We ran PBEsol on RhNbGe in F-43m, no. 216 (uniaxial strain ε = +1% along [110]) and found that its computed energy gap is 0.62 eV. When Zr4PdAu in I422 (on the lattice of Zr4PdCu) is calculated with EAM (force field) (remark: without LO-TO splitting), the maximum zone-center phonon frequency (no LO-TO splitting) is 251 1/cm. We ran MACE-MPA-0 (machine-learned potential) on ZrPt7 in Fm-3m (remark: without LO-TO splitting) and found that its maximum zone-center phonon frequency (no LO-TO splitting) is 179 1/cm. We ran r2SCAN on InAlN2 in Pmn21, no. 31 and found that its incompressibility is 169 GPa. We ran MACE-MPA-0 (machine-learned potential) on Mg3SrS4 in Cmmm, no. 65 (remark: without LO-TO splitting) and found that its maximum zone-center phonon frequency (no LO-TO splitting) is 309 1/cm. When Cd3ZnO4 in P-43m, no. 215 is calculated with PET-MAD-S 1.6 (machine-learned potential), the volume per atom is 15.0 Å3/atom. When barium thioaluminate in I422, no. 97 is calculated with r2SCAN, the lowest ω_opt(Γ) (< 0 if imaginary) is 45.96 1/cm, the directionally averaged lattice thermal conductivity κL at 300 K is 4.791 W/(m K), the κph(300 K) perpendicular to the c axis is 2.117 W/(m K), the c-axis κ_lat at 300 K is 10.14 W/(m K) and the average lattice thermal conductivity of the isotopically pure crystal at 300 K is 4.830 W/(m K). When MgSbSeSI in C2/m, no. 12 is calculated with PBEsol, the electron band mass is 0.30 mₑ.